Simulation summary

* (0001) GaCu2Sr surface [R-3m, no. 166], terminated by a half-occupied layer of Sr, with Cu beneath: r²SCAN direction-averaged surface stress (tensile positive) 0.2 N/m
* (10-11) IrRh3La2 surface [R-3m, no. 166], terminated by a half-occupied layer of Rh, with La beneath: r²SCAN direction-averaged surface stress (tensile positive) 3.2 N/m
* (100) SnRhS surface [P2_1/c, no. 14], S-terminated, with Rh beneath: r²SCAN direction-averaged surface stress (tensile positive) 0.6 N/m
* (102) ErAsTe surface [Pnma, no. 62], As-terminated, with Te, Te, As and Er beneath: r²SCAN (remark: 4f levels left out) direction-averaged surface stress (tensile positive) 0.7 N/m
* (01-12) Ru3HfBa4O12 surface [R-3m, no. 166], BaO-terminated, with BaO2 beneath: r²SCAN direction-averaged surface stress (tensile positive) 0.8 N/m
* SrPtIn [Pnma], (001) surface, ending in Sr over Pt: r²SCAN direction-averaged surface stress (tensile positive) 0.9 N/m
* (110) Ir4Mn surface [I4/m, no. 87], terminated by a half-occupied layer of Mn, with Ir beneath: r²SCAN direction-averaged surface stress (tensile positive) 2.3 N/m
* (111) CsCl-type BeRh surface, terminated by a half-occupied layer of Rh, with Be beneath: r²SCAN direction-averaged surface stress (tensile positive) 2.6 N/m
* (011) NbAgRb2S4 surface [Fddd, no. 70], Rb-terminated, with S beneath: r2SCAN+rVV10 direction-averaged surface stress (tensile positive) 0.1 N/m
* (100) Ru2O5 surface [C2/c, no. 15], O-terminated, with Ru beneath: r²SCAN direction-averaged surface stress (tensile positive) 0.4 N/m
* (0001) NiGdP surface [P6_3/mmc, no. 194], terminated by a half-occupied layer of Gd, with NiP, pattern: 2 of 2 that end so beneath: r²SCAN direction-averaged surface stress (tensile positive) 0.6 N/m
* (110) Zr8Si surface [I4/mmm, no. 139], terminated by 2 Zr, with Zr beneath: r²SCAN direction-averaged surface stress (tensile positive) 2.0 N/m
* (010) MoNb3O8 surface [Cm, no. 8], MoNb3O8-terminated, with MoNb3O8 beneath: r²SCAN direction-averaged surface stress (tensile positive) 1.2 N/m
* C14H14CuN4O8 [P-1], (01-1) surface, ending in H over H (out of CH), C (out of CH), O, H (out of CH), CN, C (out of CH) and CH: r2SCAN+rVV10 direction-averaged surface stress (tensile positive) 0.1 N/m
* Sc6Mg3O [R-3m], (10-11) surface, ending in half a plane of O over ScMg2: r²SCAN direction-averaged surface stress (tensile positive) -0.1 N/m
* (001) PdAg2O2 surface [Immm, no. 71], AgO-terminated, with Pd beneath: r²SCAN direction-averaged surface stress (tensile positive) 1.6 N/m
* (001) NiCaGe surface [P4/nmm, no. 129], Ca-terminated, with Ge beneath: r²SCAN direction-averaged surface stress (tensile positive) 0.8 N/m
* DyAgSe2 [P212121], (001) surface, ending in Se over DyAg, Se and Se: r²SCAN (remark: 4f levels left out) direction-averaged surface stress (tensile positive) 0.6 N/m
* (100) SnNi2Tm2 surface [P4/mbm, no. 127], Tm-terminated, with Ni beneath: r²SCAN direction-averaged surface stress (tensile positive) 1.2 N/m
* (40-1) Sn2Cu2Eu surface [C2/m, no. 12], Cu-terminated, with EuSn2 beneath: r²SCAN direction-averaged surface stress (tensile positive) 0.6 N/m
* (111) CsCl-type CdLu surface, terminated by a half-occupied layer of Cd, with Lu beneath: r²SCAN direction-averaged surface stress (tensile positive) 1.1 N/m
* (80-1) Zn2Mg3La surface [C2/m, no. 12], LaMgZn-terminated, with Mg4Zn2 beneath: r²SCAN direction-averaged surface stress (tensile positive) 0.2 N/m
* (0001) Sc2CaS3 surface [P-3m1, no. 164], terminated by a half-occupied layer of Ca, with S beneath: r²SCAN direction-averaged surface stress (tensile positive) 1.3 N/m
* (100) MnRb3H5 surface [I4/mcm, no. 140], Rb-terminated, with 2 H beneath: r²SCAN direction-averaged surface stress (tensile positive) 0.1 N/m
* PrAgPb [P63mc], (10-10) surface, ending in half a plane of Pr over AgPb: r²SCAN direction-averaged surface stress (tensile positive) -0.5 N/m
* (001) Sn2AuLa2 surface [C2/m, no. 12], Sn-terminated, with Au beneath: r²SCAN direction-averaged surface stress (tensile positive) 1.5 N/m
* (101) Sc3As2 surface [Pnma, no. 62], Sc-terminated, with Sc and ScAs2 beneath: r²SCAN direction-averaged surface stress (tensile positive) 0.6 N/m
* La6Sn3O2 [I4/mmm], (103) surface, ending in Sn over 2 La: r²SCAN direction-averaged surface stress (tensile positive) 1.2 N/m
* (10-11) ZnAuPd2Sc4 surface [R-3m, no. 166], terminated by a half-occupied layer of Zn, with Sc beneath: r²SCAN direction-averaged surface stress (tensile positive) 0.9 N/m
* (10-11) Au2Ba3 surface [R-3, no. 148], BaAu-terminated, with Ba beneath: r²SCAN direction-averaged surface stress (tensile positive) 0.0 N/m
* (110) Ge-I surface, Ge-terminated, with Ge beneath: r²SCAN direction-averaged surface stress (tensile positive) 0.4 N/m
* Ba2ZrTaO6 [Fm-3m], (100) surface, ending in half a plane of Ba2O2 over ZrTaO4: r²SCAN direction-averaged surface stress (tensile positive) 2.8 N/m